DFT results

SrGeTeO6 (space group P312, trigonal) by r²SCAN -> mean Bader basin volume V_Bader of Sr 17.6 Å3, mean Bader basin volume V_Bader of Ge 6.2 Å3, mean Bader basin volume V_Bader of Te 8.6 Å3, mean Bader basin volume V_Bader of O 14.9 Å3
AgRb2Sb (space group Cmcm, orthorhombic) by r2SCAN with spin–orbit coupling -> valence-band spin-splitting energy 0.00 meV, α (VB spin splitting) 0.00 eV Å, magnitude of the conduction-band spin splitting 0.00 meV, conduction band spin splitting parameter αc 0.00 eV Å
TaSnSe4 (space group C2/c, monoclinic) by HSE06 -> theoretical band gap including spin-orbit coupling 0.00 eV
Rh2NiW (space group Pmmn, orthorhombic) by r²SCAN -> R(450 nm) 64 %, R(550 nm) 60 %, R(633 nm) 61 %, R(650 nm) 60 %